1. amorphous InGaZnO4 quenched at 270 K/ps, O atom (bonded to 3 In and 1 Zn; 3.37 Å from the defect) at an O vacancy holding two H (charge 0; as two H on metals; the missing O was bonded to 2 In and 2 Zn; nearest metals Zn at 1.8 Å, Zn at 2.0 Å, In at 2.2 Å, Ga at 3.4 Å and Ga at 3.5 Å): LAK on r2SCAN geometries (remark: such values missed their lab check; a learned potential made the glass; includes a lasting rearrangement of the glass) ¹⁷O quadrupole coupling C_Q (eQV_zz/h) -2.03 MHz